Simulation summary

| formula | system | method | remark | log10 of the rate constant from the adsorbed state in s⁻¹ at 250 °C |
|---|---|---|---|---|
| methylated amorphous SiO2 (a model of SiOCH), with 2.8 Si-CH3 and 1.4 OH per nm², carrying the product of O-H* + Ru(dmbd)(CO)3 → O-Ru(CO)3(dmbd·H)* | reaction Ru(CO)3(dmbd·H)* + H2 → Ru(CO)2(dmbd·H)(H2)* + CO, A = 1.45 nm², P = 10 Pa | transition-state theory on optB88-vdW//r2SCAN+rVV10 | not checked against measurements; one patch of a glass that a learned potential made; the ligand could probably leave far faster unaided; the saddle may be that of another motion; the slab may have a lower form; with estimated vibrations | -1.9 |
| clean Ru(0001) | reaction Ru(C6H6)(chd) → C12H13Ru* + H* (by C-H scission; Ru(C6H6)(chd) = (benzene)(1,3-cyclohexadiene)ruthenium) at a full inhibitor layer of acetic acid (bound by AcOH → C2H3O2* + ½ H2; 7.6 per nm²), A = 1.57 nm², P = 10 Pa | transition-state theory on optB88-vdW//r2SCAN+rVV10 | not checked against measurements; from a constrained structure, not a true saddle; the inhibitors move aside, over an unknown barrier; with estimated vibrations | -48.9 |